CHGNet 0.3.0+D3(BJ) (machine-learned potential) run on HfO2 (space group P42/nmc, tetragonal), ε_biax = -2% in the (110) plane finished: lowest optical phonon at the zone centre (negative if imaginary) = -90.42 cm⁻¹
CHGNet 0.3.0+D3(BJ) (machine-learned potential) run on CdI2-type HfSe2 finished: lowest optical phonon at the zone centre (negative if imaginary) = 88.65 cm⁻¹